First-principles data

When RuCp2 adsorbed on bare tetragonal SrTiO3(001), TiO2-ended (molecular adsorption, coverage 0.83 nm⁻²) is calculated with r²SCAN+rVV10 (remark: the real surface's reconstruction is left out), the minimum Ru-Ti distance between adsorbate Ru and surface Ti is 3.76 angstrom and the largest change in Ru-C bond length on adsorption is 0.024 angstrom.